Simulation summary

formula & system & functional & result \\
\hline
silicon & Mn diffusing interstitially, q=+1, unpaired electrons: 4 & r²SCAN & E_mig for diffusion in three dimensions 0.62 eV \\
YAP (yttrium orthoaluminate) & Mn at the Y position & r²SCAN with HSE06 band edges & number of singly occupied orbitals in the +3 charge state 1; number of singly occupied orbitals in the +1 charge state 3; number of singly occupied orbitals in the 0 charge state 4; number of singly occupied orbitals in the -1 charge state 5; number of singly occupied orbitals in the -2 charge state 4 \\